Computed values

[GGA-PBEsol] Cd2InFe3 (space group P4/mmm, no. 123): density of states within about 0.2 eV of the Fermi level = 0.738 states/eV per atom, spin polarisation near the Fermi level = -44.72 %, largest spin moment on one atom = 2.608 μB, magnetocrystalline anisotropy per volume (positive for an easy axis) = -1.831 MJ/m³, orbital moment of the most magnetic element = 0.076 μB, shear modulus (Hill average) = 46.33 GPa
[GGA-PBEsol] LaYAl2O6 (space group P-3m1): formation energy = -3.3 eV per atom
[SevenNet-0 (machine-learned potential)] In2CuNi3 (space group P3m1, no. 156): lowest optical phonon at the zone centre (negative if imaginary) = 58.56 cm⁻¹
[HSE06] SnTi2PbO6 (space group Fm-3m, no. 225): lattice constant a = 7.828 Å, density = 7.168 g/cm³, mean distance to the nearest neighbour = 2.119 Å, shortest distance from O to its first shell of neighbours = 1.957 Å, longest distance from O to its first shell of neighbours = 1.957 Å
[HSE06+D3(BJ)] ordered Hf0.5Zr0.5S1.25Se0.75 (space group Pm, no. 6): calculated smallest direct gap = 1.316 eV
[GGA-PBEsol] Ba2CuNi3P8 (space group P-4m2): density of states within about 0.4 eV of the Fermi level = 0.317 states/eV per atom
[r²SCAN] Nb4CdCaO12 (space group C2/m, no. 12), uniaxial [010] strain of -1.5%: volume = 13 Å³ per atom
[r²SCAN] Tl2Li2SiS6 (space group Cc, no. 9): electron effective mass = 0.37 electron masses
[GW (G0W0@r2SCAN)] In3YC3 (space group P6_3/mmc, no. 194): calculated smallest direct gap = 0.953 eV
[HSE06] TaNbWMo (space group P4222): calculated band gap = 0.0 eV
[LDA] plumbic oxide (PbO2) (space group I4_1/amd, no. 141) (remark: doubtful: it includes the strain energy of another functional's geometry): energy relative to the rutile structure = 80.15 meV/atom
[PET-OMat-S (machine-learned potential)] MgUSr2O6 (space group Fm-3m, no. 225): volume = 14 Å³ per atom
[GGA-PBEsol] PtSn4-type Sn4Ir, uniaxial [001] strain of +2% (remark: doubtful): density of states within about 0.2 eV of the Fermi level = 0.430 states/eV per atom, energy relative to the unstrained cell = 3.544 meV/atom
[MACE-MPA-0 (machine-learned potential)] LaLuCu2O5 (space group Cm), +2.4% uniaxial strain along [010]: energy relative to the unstrained cell = 3.764 meV/atom, uniaxial stress, positive in tension = 3.805 GPa
[GGA-PBEsol] Cd7S2SeTe4 (space group R3m, no. 160): volume = 24 Å³ per atom
[r²SCAN] Ag4AuPdLa2 (space group P1, no. 1), P1 site ordering, fraction of unlike pairs = 33%: formation energy = -0.4 eV per atom